Calculations on the reaction AlH3(NMe3) → AlH3* + NMe3 (AlH3(NMe3) = trihydrido(trimethylamine)aluminium) at a full inhibitor layer of (dimethylamino)trimethylsilane (bound by SiMe3(NMe2) + H* → SiC3H9* + C2H7N; 0.7 per nm²) on methylated a-SiO2 (SiOCH model) with 2.8 Si-CH3 and 1.4 OH per nm² (1.45 nm² cell, gas at 10 Pa) with transition-state theory on HSE06-D3(BJ)//r²SCAN+rVV10 (remark: not checked against measurements; one patch of a glass that a learned potential made; the slab may have a lower form; with estimated vibrations) yield a 250 °C desorption rate constant of the gaseous product, as log10(k/s⁻¹) of 12.6.